crystal; symmetry; system; method; remark; total spin moment per cell [μB]; highest spin moment of any atom [μB]
Ga2TeSe; P-6m2, No. 187; neutral missing Ga atom (next to 1 Ga and 3 Se), 32-atom supercell; HSE06+D3(BJ); doubtful; 0.500; 0.049